Simulation summary

α-cristobalite SiO2(101) with 4.9 single silanols per nm², reaction Al-O-H* + SiCl4 → Al-O-SiCl3* + HCl (next cycle's ligand exchange; following O-H* + AlMe3 → O-AlMe2* + CH4 and then O-AlMe2* + H2O → O-AlMe(OH)* + CH4 and then O-AlMe(OH)* + H2O → O-Al(OH)2* + CH4; the grafted Al is bonded to one O and one OH of the surface), 1.63 nm² cell by HSE06-D3(BJ)//r²SCAN+rVV10 (remark: the starting surface has a lower form) => calculated band gap of the thin slab before the reaction step (surface states included) 7.21 eV, E$_{HOMO}$ (slab, vs. vacuum, before reaction) -8.46 eV, lowest unoccupied orbital energy of the unreacted slab on the vacuum scale -1.25 eV, calculated thin-slab band gap including surface states after the reaction and removal of any gaseous product 7.52 eV, vacuum-referenced highest occupied level of the reacted slab once any volatile product has desorbed -8.93 eV, energy of the slab's lowest unoccupied state relative to the vacuum level after reaction and removal of any gas-phase product -1.41 eV